First-principles data

monoclinic ZrO2 in P21/c, Nb on Zr's site next to a vacancy of O, charge +2, spin 1/2, on the O site with 3 Zr at a mean 2.09 Å, about C1 symmetry / r2SCAN on HSE06 geometries / total spin-up minus spin-down population of the Nb atoms: 0.64 electrons / total spin-up minus spin-down population of the O atoms: 0.24 electrons / total spin-up minus spin-down population of the Zr atoms: 0.12 electrons